Crystal; Space group; System; Method; Remark; Result
In4As3Se; I-42m, No. 121; -; r2SCAN+rVV10; -; "crystallographic density Dx 5.37 g/cc; energy relative to competing phases 104 meV atom⁻¹; cohesive energy per atom 3.14 eV/atom; electronic density of states at the Fermi level N(EF) 0.27 per eV per atom"
ZnBeSi2N4; Pna21, No. 33; -; r²SCAN; -; E_form -1.15 eV/atom
NaZr6Co2Ni2As7; P-6m2, No. 187; -; r²SCAN; -; net magnetic moment μ 0.00 μB/atom
NaBi2OS2Cl; P4/nmm, No. 129; -; r2SCAN+rVV10; -; calculated band gap Eg 1.15 eV
Ca3Ga2; P42/mnm, No. 136; -; r²SCAN; the magnetic order is undecided; "maximum local magnetic moment 0.15 μ_B; magnetization 0.05 T; abs((N_↑ − N_↓)/(N_↑ + N_↓)) at EF 42 %"
Mg4CdO5; I4/m, No. 87; -; HSE; -; "calculated minimum direct band gap 4.91 eV; calculated energy gap including spin-orbit interaction 3.99 eV"
iridium diboride(10-10) surface; P63/mmc, No. 194; slab: large; r²SCAN; -; S adsorption energy (r2SCAN) -1.09 eV
Ca5Sb3(10-12) surface; P63/mcm, No. 193; -; r²SCAN; -; surface energy per unit area 0.56 J m-2
FrLi2Al6Sb3Te6; P-4m2; -; HSE; -; calculated band gap Eg 1.77 eV
Fe8SnSe18; C2/c, No. 15; -; PBEsol, with faces that a learned potential relaxed and DFT didn't; -; 5 nm particle formation energy from slabs optimized with a machine learning potential rather than DFT -0.305 eV/atom
LaTiSbO6; P2/m, No. 10; -; r²SCAN; -; energy relative to competing phases 21 meV atom⁻¹
GaIr2O6; P42/mnm, No. 136; non-spin-polarized; r²SCAN; -; "crystallographic density Dx 9.78 g/cc; cohesive energy per atom 5.03 eV/atom; electronic density of states at the Fermi level N(EF) 0.412 per eV per atom"
Tl2Pb2Te3; R-3m, No. 166; -; r²SCAN; -; average volume per atom 35.6 Å^3/atom
NaAl2SnP3; R3m, No. 160; -; r2SCAN+rVV10; -; "crystallographic density Dx 3.03 g/cc; energy relative to competing phases 20 meV atom⁻¹; cohesive energy per atom 3.81 eV/atom"
NbTe2I2; C2/m, No. 12; -; optB86b-vdW; -; average volume per atom 32.5 Å^3/atom
Lu2YC; Immm, No. 71; -; r2SCAN+D4; -; "G 45 GPa; Young's modulus E 109 GPa"
TaMn6Si6; P6/mmm, No. 191; -; r²SCAN; -; E_form -0.35 eV/atom
Sr16Co7PdMo8O48; P-1, No. 2; -; r2SCAN+U; the magnetic order is undecided; net magnetic moment μ 0.11 μB/atom
BaLu2Se4; Pnma, No. 62; -; HSE; -; calculated band gap Eg 2.14 eV
NaLa3SiSe3; I4132, No. 214; -; HSE; -; "calculated minimum direct band gap 0.50 eV; calculated energy gap including spin-orbit interaction 0.38 eV"
Sr3Al2Ge3O12; Ia-3d, No. 230; -; HSE; -; E_form -2.54 eV/atom
Y4ThN5; I4/m, No. 87; -; r²SCAN; -; "crystallographic density Dx 7.16 g/cc; energy relative to competing phases 3 meV atom⁻¹; cohesive energy per atom 6.55 eV/atom; electronic density of states at the Fermi level N(EF) 0.15 per eV per atom"
Mn4Pt12B; Im-3m, No. 229; -; r²SCAN; -; net magnetic moment μ 1.12 μB/atom
Ca3Ag3Zn8(123) surface; Immm, No. 71; -; r²SCAN; on (123), next to Ca and Zn; "dissociation barrier of adsorbed NH3 (r2SCAN) 1.41 eV; r2SCAN E_act for surface dissociation of NH3 (gas-phase initial state) 0.50 eV; DFT-r2SCAN transition-state energy for bond cleavage in NH3 0.5 eV"